First-principles data

formula, symmetry, theory, result
triclinic C14H14O4, "P-1, #2", r²SCAN+rVV10, nearest-neighbour H–O distance 0.98 Å; nearest-neighbour C–H distance 1.08 Å; nearest-neighbour C–O distance 1.27 Å; NN C–C separation 1.37 Å
cubic rubidium yttrium osmium oxide (Rb2YOsO6), "Fm-3m, #225", r²SCAN, heat of formation -2.10 eV atom⁻¹
hexagonal Fe-Zn compound FeZn15, "P-6m2, #187", r²SCAN, iron electric field gradient (Vzz) -1.36 ×10²¹ V/m²; electric field gradient asymmetry η at the iron nucleus 0.00
AgBr7, P-1, r²SCAN+rVV10, conduction-band effective mass 0.56 m₀
cubic Sc-Ga-Al compound Sc6GaAl, "Pm-3, #200", r²SCAN, magnetization M 0.00 μ_B/atom
trigonal potassium mercury scandium fluoride (KHgScF6), "P-31c, #163", r²SCAN, heat of formation -3.08 eV atom⁻¹
rhombohedral LaGa3(BO3)4, "R32, #155", r²SCAN, number of 4p electrons per gallium atom in filled states 0.8; normalized first moment of the occupied Ga 4p projected density of states about the VBM -4.53 eV; number of 2p electrons per boron atom in filled states 1.0; normalized first moment of the occupied B 2p projected density of states about the VBM -4.52 eV; number of 2p electrons per oxygen atom in filled states 4.9; normalized first moment of the occupied O 2p projected density of states about the VBM -2.90 eV
rhombohedral DyCd2SbO6, "R3, #146", r²SCAN, valence-band separation Ev1 − Ev2 0.00 eV
hexagonal titanium rhodium arsenide (TiRhAs), "P-62m, #189", r²SCAN, average interband dielectric loss factor ε″ over the 800–2500 nm band 42
Ba3Ga2TiO8, P-3m1, r²SCAN, nearest-neighbour Ga–O distance 1.76 Å; nearest-neighbour Ti–O distance 1.98 Å; nearest-neighbour Ba–O distance 2.43 Å
tetragonal calcium gold zinc germanide (CaAuZnGe2), "I-4m2, #119", r²SCAN, NN Ge–Ge separation 2.44 Å; nearest-neighbour Au–Ge distance 2.59 Å; nearest-neighbour Zn–Ge distance 2.59 Å; nearest-neighbour Ca–Ge distance 3.25 Å
tetragonal La2YNi2B2N3, "I4/mmm, #139", r²SCAN, 400–700 nm absorption cross section per volume of a sphere in water in the small-particle limit 17 μm²/μm³; 700–1350 nm absorption cross section per volume of a sphere in water in the small-particle limit 15 μm²/μm³
Ca3Au, Pnma, r²SCAN, resistivity–mean free path product along the worst axis 26.6 ×10⁻¹⁶ Ω m²
hexagonal cerium rhenium hydride (CeReH9), "P6_3/mmc, #194", r²SCAN, "optical dielectric constant (real part, 633 nm) 3.4; imaginary part of the dielectric function at 633 nm 1.4"
Y8PTe3Se3, R-3m, r²SCAN+rVV10, number of 5p electrons per tellurium atom in filled states 4.5; occupied Te 5p band centre relative to EF -4.27 eV; number of 4p electrons per selenium atom in filled states 4.5; occupied Se 4p band centre relative to EF -5.24 eV
monoclinic C5H5AgO4, "C2/c, #15", r²SCAN+rVV10, avg. Bader vol. (Ag) 19.9 Å^3; avg. Bader vol. (H) 6.3 Å^3; avg. Bader vol. (C) 6.9 Å^3; avg. Bader vol. (O) 15.1 Å^3